{"compound": "W(110), with half a layer of O in threefold hollows (2×1)", "system": "N atom (in C2H6N; bonded to 2 C, and to 2 W of the surface) of the adsorbed product of the step Hf(NMe2)4 → Hf(NMe2)3* + NMe2*, coverage 0.88 per nm²", "method": "PBEsol ΔSCF on r2SCAN+rVV10 geometries", "remark": "its lab check passed, but had no case like this; the product may have lower forms", "E_B(N 1s) (E_F = 0, calibrated to one experimental line) [eV]": 398.71}
{"compound": "amorphous InGaZnO4 with 6.9 OH per nm²", "system": "N atom (in C8H18N2W; bonded to C and W, and to Ga of the surface) of the adsorbed product of the step O-H* + O-W(NtBu)2(NMe2)* → (O)2W(NtBu)2* + HNMe2 (earlier: W(NtBu)2(NMe2)2 binds at O-H and loses NMe2 as HNMe2), coverage 0.86 per nm²", "method": "HSE06 ΔSCF on r2SCAN+rVV10 geometries", "remark": "its lab check passed, but had no case like this; one small patch, and a learned potential made the glass; the surface is metastable, as it has a lower form; the product may have lower forms", "binding energy E_b of the nitrogen 1s level with respect to the vacuum level of the surface without adsorbates (calibrated to one measured line) [eV]": 402.54}
{"compound": "clean Si(100)-p(2×2) surface with asymmetric dimers", "system": "N atom (bonded to C and Ta) of intact adsorbed Ta(NtBu)(NEt2)3, coverage 0.42 per nm²", "method": "HSE06 ΔSCF on r2SCAN+rVV10 geometries", "remark": "its lab check passed, but had no case like this; at best metastable, as a reacted form is lower", "binding energy E_b of the nitrogen 1s level with respect to the vacuum level of the surface without adsorbates (calibrated to one measured line) [eV]": 402.37}
{"compound": "adsorbate-free cubic-phase TaN(100) with structural distortion", "system": "surface N atom (bonded to 5 Ta, and to Mo of the adsorbate; 0.6 Å below the adsorbate-free surface's top heavy atom) beside reacted MoOCl4 (split into Cl4Mo (on N and Ta) and O (on Ta)), coverage 0.65 per nm²", "method": "PBEsol ΔSCF on r2SCAN+rVV10 geometries", "remark": "its lab check passed, but had no case like this; the thin slab distorts; the surface is metastable, as it has a lower form; the slab is probably too thin, so it may be 0.4 eV off; other products may be lower", "E_B(N 1s) (E_F = 0, calibrated to one experimental line) [eV]": 398.33, "nitrogen 1s core-electron binding energy shift (ΔCEBE) from the same level in the substrate [eV]": -0.31}
{"compound": "bare monoclinic-phase ZrO2 (-111) substrate", "system": "N atom (bonded to 2 C and Si) of intact adsorbed SiH3(NiPr2), coverage 0.75 per nm²", "method": "r2SCAN ΔSCF on r2SCAN+rVV10 geometries", "remark": "its lab check passed, but had no case like this", "binding energy E_b of the nitrogen 1s level with respect to the vacuum level of the surface without adsorbates (calibrated to one measured line) [eV]": 402.91}
{"compound": "α-cristobalite SiO2(101) slab with single (Q3) silanols at a coverage of 4.9 nm⁻²", "system": "N atom (in C4H12NOSi; bonded to H, C and Si; accepting an H bond from O, donating an H bond to O) of the adsorbed product of the step O-SiH2(NHtBu)* + OH → O-SiH(NHtBu)(OH)* + H (earlier: SiH2(NHtBu)2 binds at O-H and loses NHtBu as tBuNH2), coverage 0.61 per nm²", "method": "HSE06 ΔSCF on r2SCAN+rVV10 geometries", "remark": "its lab check passed, but had no case like this; the product may have lower forms", "binding energy E_b of the nitrogen 1s level with respect to the vacuum level of the surface without adsorbates (calibrated to one measured line) [eV]": 404.05}
{"compound": "clean Cu(100)", "system": "N atom (in H8NSi3; bonded to 3 Si, and to Cu of the surface) of reacted trisilylamine (split into H8NSi3 (on Cu) and H (on Cu)), coverage 0.99 per nm²", "method": "PBEsol ΔSCF on r2SCAN+rVV10 geometries", "remark": "its lab check passed, but had no case like this; other products may be lower", "E_B(N 1s) (E_F = 0, calibrated to one experimental line) [eV]": 397.98}
{"compound": "Ru(0001) with 1 ML of H in fcc sites", "system": "N atom (bonded to 2 H and C, and to Ru of the surface; donating an H bond to O) of intact adsorbed (3-aminopropyl)triethoxysilane, coverage 0.63 per nm²", "method": "RPBE ΔSCF on r2SCAN+rVV10 geometries", "remark": "its lab check passed, but had no case like this; at best metastable, as a reacted form is lower", "E_B(N 1s) (E_F = 0, calibrated to one experimental line) [eV]": 399.15}